First-principles data

r2SCAN+D4 gives C7H7NO2S4 (P21/c) (external pressure of 3 GPa) (remark: doubtful) a hole conductivity effective mass (directional harmonic mean) of 4.219 m_0. DFT (PBEsol) gives ScInAlN3 (scandium indium aluminum nitride) (P3m1) (+1.2% uniaxial strain parallel to [0001]) a hole conductivity effective mass (directional harmonic mean) of 0.511 m_0, an energy relative to the unstrained structure of 0.795 meV atom⁻¹ and an axial stress under uniaxial loading (tensile positive) of 1.707 GPa. optB88-vdW+U gives HgCu2SiSSe3 (Cm) a hole conductivity effective mass (directional harmonic mean) of 0.212 m_0. DFT (PBEsol) gives CsAgAu2Se2 (cesium silver gold selenide) (C2/m) (ε_biax = +1.6% in the (001) plane, all other strains zero) a hole conductivity effective mass (directional harmonic mean) of 0.447 m_0, an energy relative to the unstrained structure of 1.848 meV atom⁻¹ and a mean in-plane normal stress in the tension-positive convention of 0.609 GPa. r2SCAN meta-GGA gives BiCuO2 (bismuth copper oxide) (R-3m) a hole conductivity effective mass (directional harmonic mean) of 1.255 m_0, a G_VRH of 20.47 GPa, a Hill-averaged Young's modulus of 57.80 GPa, an elastic modulus C11 of 140.7 GPa and an elastic modulus C12 of 72.01 GPa. DFT-LDA gives Y2H2FBr3 (P3m1) a hole conductivity effective mass (directional harmonic mean) of 1.661 m_0. DFT (PBEsol) gives Cs2PbF6 (cesium lead fluoride) (Fm-3m) (remark: doubtful) a hole conductivity effective mass (directional harmonic mean) of 6.585 m_0. GFN1-xTB (tight binding) gives GeSi5 (P2/c) (+1% equibiaxial strain in (001)) a hole conductivity effective mass (directional harmonic mean) of 0.283 m_0, an energy relative to the unstrained structure of 1.731 meV atom⁻¹ and a mean in-plane normal stress in the tension-positive convention of 1.223 GPa.